Calculated properties

Within WC, Zn$_3$N$_2$ (space group R$\bar{3}$c, No. 167) is found to have a near-Fermi-level density of states (DOS, window half-width ≈ 0.2 eV) of 0.052 states/eV per atom.
Within PBEsol, MnFe$_2$MgN (space group P4/mmm, No. 123) (+1% biaxial strain parallel to (001)) is found to have a theoretical E$_{gap}$ of 0.00 eV.
Within mBEEF, C$_2$H$_6$Cl$_2$STe (space group P2$_1$, No. 4) (remark: doubtful: it includes the strain energy of another functional's geometry) is found to have an E$_{form}$ of -0.32 eV/atom.
Within BLYP, Mg$_4$HgTe$_5$ (space group R$\bar{3}$m, No. 166) is found to have a near-Fermi-level density of states (DOS, window half-width ≈ 0.2 eV) of 0.211 states/eV per atom.
Within PBEsol, Ba3NiRu2Ir3As6 (space group F222) (+2.4% biaxial strain in the (100) plane, other dimensions held) is found to have a near-Fermi-level density of states (DOS, window half-width ≈ 0.4 eV) of 0.605 states/eV per atom, an E$_{strain}$ of 13.92 meV per atom and a half-trace of the in-plane stress tensor (compression negative) of 4.180 GPa.
Within HSE06+BSE, InWN3 (space group Pmc21) is found to have a median energy of optical excitations of 4.576 eV.
Within HSE06+D3(BJ), Ti$_2$ZrSe$_4$Te$_2$ (space group P$\bar{3}$m1, No. 164) (remark: doubtful: it includes the strain energy of another functional's geometry) is found to have an E$_{form}$ of -1.20 eV/atom.
MnFe$_4$Al$_3$ (space group P4/mmm, No. 123) was studied in PET-OMat-S (machine-learned potential), where its cell volume per atom equals 11.6 Å^3/atom.